compound	space group	functional	result	expt.
Sc2Rh5GaB2	P4/mbm	GGA-PBEsol	mean linear thermal expansion coefficient at 300 K (full QHA, PBEsol) 8.9 ppm/K; fraction of the positive thermal expansion canceled by negative-Grüneisen modes at 300 K (PBEsol) 0.0 %	-
TaB	I4_1/amd	PBEsol, fully quasi-harmonic	mean linear thermal expansion coefficient at 300 K (full QHA, PBEsol) 5.1 ppm/K	-
U2NiGa6	Fm-3m	GGA-PBEsol	mean linear thermal expansion coefficient at 300 K (full QHA, PBEsol) 12.4 ppm/K; fraction of the positive thermal expansion canceled by negative-Grüneisen modes at 300 K (PBEsol) 0.0 %	-
AlGe3Si6	I-4m2	PBEsol, fully quasi-harmonic	mean linear thermal expansion coefficient at 300 K (full QHA, PBEsol) 2.5 ppm/K	-
Mg2Ni3Si	R-3m	GGA-PBEsol	mean linear thermal expansion coefficient at 300 K (full QHA, PBEsol) 12.5 ppm/K; fraction of the positive thermal expansion canceled by negative-Grüneisen modes at 300 K (PBEsol) 0.0 %	-
TaO	Pm-3m	PBEsol, fully quasi-harmonic	mean linear thermal expansion coefficient at 300 K (full QHA, PBEsol) 5.3 ppm/K	-
ZnSn(BO3)2	R-3	PBEsol, fully quasi-harmonic	mean linear thermal expansion coefficient at 300 K (full QHA, PBEsol) 7.2 ppm/K	-
filled skutterudite LaOs4Sb12	-	GGA-PBEsol	mean linear thermal expansion coefficient at 300 K (full QHA, PBEsol) 8.6 ppm/K; degree of cancellation of the positive part of the thermal expansion by negative-γ phonon modes at 300 K with the PBEsol functional 0.0 %	-
LaIrSi3	I4mm	PBEsol, fully quasi-harmonic	mean linear thermal expansion coefficient at 300 K (full QHA, PBEsol) 8.4 ppm/K	-
LiNbB4	P6/mmm	PBEsol, fully quasi-harmonic	mean linear thermal expansion coefficient at 300 K (full QHA, PBEsol) 9.3 ppm/K	-
SrRhHgH	P-6m2	GGA-PBEsol	mean linear thermal expansion coefficient at 300 K (full QHA, PBEsol) 12.0 ppm/K; fraction of the positive thermal expansion canceled by negative-Grüneisen modes at 300 K (PBEsol) 7 %	-
AlB2-type MgB2	-	GGA-PBEsol	mean linear thermal expansion coefficient at 300 K (full QHA, PBEsol) 8.9 ppm/K; fraction of the positive thermal expansion canceled by negative-Grüneisen modes at 300 K (PBEsol) 0.0 %	linear thermal expansion coefficient = 8.3 10⁻⁶/K (298 K, approximate value)
ZrNbSi	I4/mmm	GGA-PBEsol	mean linear thermal expansion coefficient at 300 K (full QHA, PBEsol) 6.7 ppm/K	-
skutterudite IrP3	-	GGA-PBEsol	mean linear thermal expansion coefficient at 300 K (full QHA, PBEsol) 4.5 ppm/K; fraction of the positive thermal expansion canceled by negative-Grüneisen modes at 300 K (PBEsol) 0.0 %	-
YNiC	P4_2/mmc	GGA-PBEsol	mean linear thermal expansion coefficient at 300 K (full QHA, PBEsol) 6.2 ppm/K; fraction of the positive thermal expansion canceled by negative-Grüneisen modes at 300 K (PBEsol) 0.0 %	-
Zr3B4	Immm	GGA-PBEsol	mean linear thermal expansion coefficient at 300 K (full QHA, PBEsol) 5.8 ppm/K; fraction of the positive thermal expansion canceled by negative-Grüneisen modes at 300 K (PBEsol) 0.0 %	-
Cu4HfS4	P-43m	GGA-PBEsol	mean linear thermal expansion coefficient at 300 K (full QHA, PBEsol) 14.8 ppm/K; fraction of the positive thermal expansion canceled by negative-Grüneisen modes at 300 K (PBEsol) 4 %	-
Hf3SiN	Cmcm	GGA-PBEsol	mean linear thermal expansion coefficient at 300 K (full QHA, PBEsol) 6.7 ppm/K; magnitude of the PBEsol mean coefficient of linear thermal expansion α_L at 300 K 6.5 ppm/K	-
BaOs4Sb12	Im-3	GGA-PBEsol	mean linear thermal expansion coefficient at 300 K (full QHA, PBEsol) 8.3 ppm/K; fraction of the positive thermal expansion canceled by negative-Grüneisen modes at 300 K (PBEsol) 1 %	-
La2ThBe3Si3	P6_3/mcm	GGA-PBEsol	mean linear thermal expansion coefficient at 300 K (full QHA, PBEsol) 7.6 ppm/K; fraction of the positive thermal expansion canceled by negative-Grüneisen modes at 300 K (PBEsol) 0.0 %	-
NbB	Fm-3m	PBEsol, fully quasi-harmonic	mean linear thermal expansion coefficient at 300 K (full QHA, PBEsol) 4.7 ppm/K	NbB (δ, CrB type, Cmcm): linear thermal expansion coefficient = 12.9 10⁻⁶/K
Pr2PbN	P6_3/mmc	PBEsol, fully quasi-harmonic	mean linear thermal expansion coefficient at 300 K (full QHA, PBEsol) 10.5 ppm/K	-
CaB2C6	P6/mmm	GGA-PBEsol	mean linear thermal expansion coefficient at 300 K (full QHA, PBEsol) 4.9 ppm/K; fraction of the positive thermal expansion canceled by negative-Grüneisen modes at 300 K (PBEsol) 0.0 %; mean αK_T from 300 to 1000 K (PBEsol) 1.81 MPa/K	-
ZrRuSb	F-43m	PBEsol, fully quasi-harmonic	mean linear thermal expansion coefficient at 300 K (full QHA, PBEsol) 8.3 ppm/K	-
SrNdBi6	Fm-3m	PBEsol, fully quasi-harmonic	mean linear thermal expansion coefficient at 300 K (full QHA, PBEsol) 25.7 ppm/K	-
Hf3AlN	Cmcm	PBEsol, fully quasi-harmonic	mean linear thermal expansion coefficient at 300 K (full QHA, PBEsol) 7.0 ppm/K	-
ScHfNi2H6	Amm2	PBEsol, fully quasi-harmonic	mean linear thermal expansion coefficient at 300 K (full QHA, PBEsol) 9.8 ppm/K	-
2H-SiC	-	GGA-PBEsol	mean linear thermal expansion coefficient at 300 K (full QHA, PBEsol) 2.4 ppm/K; degree of cancellation of the positive part of the thermal expansion by negative-γ phonon modes at 300 K with the PBEsol functional 0.0 %	SiC (6H, P63mc): linear thermal expansion coefficient = 4.8 10⁻⁶/K
HgPb5Bi2	I4/mmm	GGA-PBEsol	mean linear thermal expansion coefficient at 300 K (full QHA, PBEsol) 39.4 ppm/K; degree of cancellation of the positive part of the thermal expansion by negative-γ phonon modes at 300 K with the PBEsol functional 0.0 %	-
ScNb5Ga2Si2	Amm2	GGA-PBEsol	mean linear thermal expansion coefficient at 300 K (full QHA, PBEsol) 7.4 ppm/K; fraction of the positive thermal expansion canceled by negative-Grüneisen modes at 300 K (PBEsol) 0.0 %	-
Mo2CuAl5	P-4m2	GGA-PBEsol	mean linear thermal expansion coefficient at 300 K (full QHA, PBEsol) 9.3 ppm/K; fraction of the positive thermal expansion canceled by negative-Grüneisen modes at 300 K (PBEsol) 0.0 %	-
Hf5CuSb3	P6_3/mcm	GGA-PBEsol	mean linear thermal expansion coefficient at 300 K (full QHA, PBEsol) 10.2 ppm/K; fraction of the positive thermal expansion canceled by negative-Grüneisen modes at 300 K (PBEsol) 0.0 %; mismatch in average coefficient of linear thermal expansion (CLTE) between 300 and 1000 K against a reference of 8 × 10⁻⁶/K (PBEsol) 2.1 ppm/K	-